First-principles data

When Ni(111) on Nb2O5(110) (B-type pentoxide structure) is calculated with r2SCAN+rVV10 (remark: this method failed a lab check: a work of adhesion's change between two substrates), the ideal work of separation is 1.36 J m⁻², the min(W_sep, 2γ_metal) is 1.36 J m⁻² and the contact angle (CA) is 117 degrees.
When I41/amd MoB(001) on P42/mnm MgF2(100) is calculated with r2SCAN+rVV10, the smallest cross-interface atomic separation is 2.22 angstrom and the dipole potential step across the interface is -0.172 eV.
When the CsICl2 (11-20)/Ge2As2Te5 (0001) interface is calculated with r2SCAN+rVV10 with HSE06 band edges, the valence band discontinuity ΔE_v (positive if higher in CsICl2) is -1.84 eV and the conduction band discontinuity ΔE_c (positive if higher in CsICl2) is 0.915 eV.
When the Yb (110)/SrO (100) interface, fit 2 is calculated with r2SCAN+rVV10, the smallest cross-interface atomic separation is 2.28 angstrom and the dipole potential step across the interface is 2.52 eV.
We ran r2SCAN+rVV10 on the CaF2 (110)/NaMgF3 (001) interface and found that its ideal work of separation is 0.763 J m⁻², its smallest cross-interface atomic separation is 2.26 angstrom and its dipole potential step across the interface is -0.206 eV.
When the FeAl6 (111)/MgI2 (0001) interface is calculated with r2SCAN+rVV10, the smallest cross-interface atomic separation is 3.51 angstrom and the dipole potential step across the interface is 0.461 eV.
When the interface of In0.625Al0.25Ga0.125As with InAlAs (In fraction 0.625) on InP(001) is calculated with HSE06 with spin–orbit coupling, the conduction band discontinuity ΔE_c (positive if higher in In0.625Al0.375As) is 0.161 eV, the valence band discontinuity ΔE_v (positive if higher in In0.625Al0.25Ga0.125As) is 0.0639 eV, the calculated energy gap of In0.625Al0.25Ga0.125As is 0.924 eV and the calculated energy gap of In0.625Al0.375As is 1.15 eV.
We ran hybrid DFT (HSE06) on rhodium orthovanadate (RhVO4) in I4_1md, #109 and found that its calculated band-gap energy is 1.34 eV.